Compound, Case, Method, Remark, Result
"O-covered Ir(111) (0.25 ML, fcc sites, 2×2)", "surface O atom (bonded to 3 Ir, and to Sn of the adsorbate; level with the adsorbate-free surface's top heavy atom) beside intact adsorbed Sn(NMe2)4, coverage 0.98 per nm²", PBEsol ΔSCF on r2SCAN+rVV10 geometries, "its lab check passed, but had no case like this; partly dissociated, with a bond stretched by over 18%", "EB(O 1s) (EF = 0, calibrated to one experimental line) 530.75 eV"
TiN(111) with a complete O monolayer at the would-be N positions and 1/3 ML of H bound to O, surface O atom (bonded to 3 Ti; 0.1 Å below the surface's top heavy atom; one of 8 alike), r2SCAN ΔSCF on r2SCAN+rVV10 geometries, "its lab check passed, but had no case like this; an idealized termination", "EB(O 1s) (EF = 0, calibrated to one experimental line) 530.14 eV"
bare (110)-oriented molybdenum surface, "O atom (bonded to 3 Mo of the surface; one of 2 alike) of reacted RuO4 (split into ORu (on Mo) and 3 × O (on Mo)), coverage 0.89 per nm²", RPBE ΔSCF on r2SCAN+rVV10 geometries, "its lab check passed, but had no case like this; other products may be lower", "EB(O 1s) (EF = 0, calibrated to one experimental line) 530.23 eV"
α-cristobalite SiO2(101) with 4.9 single silanols per nm², "O atom (in CH3O3S; bonded to S) of the adsorbed product of the step OH* + MeSO3H → O3SMe* + H2O, coverage 0.61 per nm²", r2SCAN ΔSCF on r2SCAN+rVV10 geometries, "its lab check passed, but had no case like this; the product may have lower forms", O 1s XPS binding energy referred to the vacuum level of the surface before adsorption and calibrated to a single measured peak 538.21 eV; O 1s CLS relative to the substrate component 0.24 eV; initial-state term of ΔEB(O 1s) relative to the substrate line 0.08 eV; final-state contribution to the O 1s core-level shift relative to the substrate peak 0.16 eV
"clean NiSi(010) (Pnma setting, b the shortest axis)", "O atom (bonded to 2 Si of the surface) of reacted O3 (split into O (on Si) and 2 × O (on Ni and Si)), coverage 0.89 per nm²", r2SCAN ΔSCF on r2SCAN+rVV10 geometries, "its lab check passed, but had no case like this; the thin slab distorts; the surface is metastable, as it has a lower form; other products may be lower", "EB(O 1s) (EF = 0, calibrated to one experimental line) 530.44 eV"
"(OH + H)/Si0.5Ge0.5(100) (Si–OH and Ge–H on each dimer, alternate sides of the row)", "O atom (in Cl2HMoO2; bonded to Mo; accepting an H bond from O) of reacted MoO2Cl2 (split into Cl2MoO (on Ge and H) and O (on Ge and Si)), coverage 0.82 per nm²", HSE06 ΔSCF on r2SCAN+rVV10 geometries, "its lab check passed, but had no case like this; one random arrangement of the alloy; other products may be lower; less sure, as electrons probably drifted into a level that the hole pulls down", O 1s XPS binding energy referred to the vacuum level of the surface before adsorption and calibrated to a single measured peak 535.58 eV
"hydroxylated monoclinic HfO2(-111) slab carrying 2.3 terminal OH groups, 2.3 bridging OH groups and 2.3 H2O molecules per square nanometer of surface", surface O atom (bonded to H and 2 Hf; donating an H bond to O; 1.0 Å below the surface's top heavy atom; one of 3 alike), r2SCAN ΔSCF on r2SCAN+rVV10 geometries, "its lab check passed, but had no case like this", "O 1s core ionization energy (vacuum-level reference, calibrated using one measured peak) 536.33 eV; O 1s CLS relative to the substrate component 1.60 eV; initial-state term of ΔEB(O 1s) relative to the substrate line 0.62 eV; final-state contribution to the O 1s core-level shift relative to the substrate peak 0.98 eV"
TiN(001)/m-HfO2(010)/TiN(001) stack, O atom (bonded to 3 Hf at 2.07 to 2.16 Å; 2.0 Å from the defect's centre; 3.6 Å into the monoclinic HfO2(010) from the electrode's outer plane) at an O vacancy (2.0 Å into the monoclinic HfO2(010) from the electrode's outer plane) in a stack, r2SCAN ΔSCF, "atoms' shifts narrowly missed their lab check; one small model of the interface; the stack has a lower, rebuilt form; the oxide's binding energies are probably too high", "EB(O 1s) relative to EF, calibrated to one measured peak 531.02 eV"
bare (110)-oriented tungsten surface, "O atom (bonded to 3 W of the surface) of the adsorbed product of the step MoO2Cl2 → MoOCl2* + O*, coverage 0.88 per nm²", PBEsol ΔSCF on r2SCAN+rVV10 geometries, "its lab check passed, but had no case like this; the product may have lower forms", "EB(O 1s) (EF = 0, calibrated to one experimental line) 530.75 eV"
bare α-Al2O3(0001), "surface O atom (bonded to 5 Al; 2.2 Å below the adsorbate-free surface's top heavy atom; one of 2 alike) beside reacted HCOOH (split into CHO2 (on Al) and H (on O)), coverage 0.73 per nm²", HSE06 ΔSCF on r2SCAN+rVV10 geometries, other products may be lower, O 1s XPS binding energy referred to the vacuum level of the surface before adsorption and calibrated to a single measured peak 535.58 eV; O 1s CLS relative to the substrate component 0.35 eV
"bare, unpassivated (-111) surface of the monoclinic polymorph of ZrO2", -, r2SCAN ΔSCF on r2SCAN+rVV10 geometries, "its lab check passed, but had no case like this", BE(O 1s) relative to E_vac for interior atoms ~4 Å beneath the surface (single-line experimental calibration) 535.15 eV
β-Si3N4(0001) with 6.0 OH and 6.0 NH per nm², "surface O atom (bonded to Si, and to Hf of the adsorbate; accepting an H bond from N; 0.1 Å above the adsorbate-free surface's top heavy atom) beside reacted Hf(NMe2)4 (turned into C8H25HfN4 (with H from the slab, on O)), coverage 0.67 per nm²", HSE06 ΔSCF on r2SCAN+rVV10 geometries, "its lab check passed, but had no case like this; the surface is metastable, as it has a lower form; other products may be lower", O 1s XPS binding energy referred to the vacuum level of the surface before adsorption and calibrated to a single measured peak 535.73 eV